Computed values

| compound | symmetry | theory | result |
|---|---|---|---|
| rhombohedral Bi6SbO12 (10-10) surface | R-3, no. 148 | r2SCAN | surface energy 0.35 J m-2 |
| CaIn2I8 | C2/m | r2SCAN+rVV10 | V/N 43.2 Å³ per atom |
| monoclinic Mg3FeO4 (1-13) surface | C2/m, no. 12 | r2SCAN+U+rVV10 | surface energy 1.18 J m-2 |
| Ga4SnSb2Se | I-42m | the study of doping limits (r2SCAN, against HSE06's band edges) | E_CBM − E_pin for n-type doping 0.32 eV; E_pin(p-type) − E_VBM 0.16 eV |
| tetragonal Mn2Fe | I4/mmm, no. 139 | r2SCAN | modulus of rigidity 40 GPa; Young's modulus (Y) 106 GPa |
| stannite Ag2CdGeSe4 | I-42m | the study of doping limits (r2SCAN+rVV10, against HSE06's band edges) | E_CBM − E_pin for n-type doping 0.14 eV; E_pin(p-type) − E_VBM 0.18 eV |
| tetragonal DyIr2Si2 | P4/nmm, no. 129 | r2SCAN | K_0 196 GPa |
| Ra2Mg(PO4)2 | P21/c | r2SCAN | formation energy per atom -3.01 eV per atom |